Computed values

Formula, Space group, System, Theory, max. long-lived d moment (PM state) [μ_B], Instantaneous d-shell moment (maximum over sites) [μ_B]
tetragonal Ti2CrCoPt2Al2, "P-4m2, #115", "substitutional manganese impurity at the platinum site (Mn(Pt)) (site 1 of 2), 1 in every 8 substituted", PBEsol+DMFT, 0.866, 2.148
tetragonal CaMnRuGe2, "I-4m2, #119", "(100) surface plane, slab thickness = 6.0 Å", PBEsol+DMFT, 3.404, 3.561
La2Fe3, P-3m1, "Mn substituting for Fe (6-fold site), 1 in 18", PBEsol+DMFT, 2.913, 3.267
trigonal Sr3Ti2RuO9, "P-3m1, #164", -, PBEsol+DMFT, 1.592, 2.003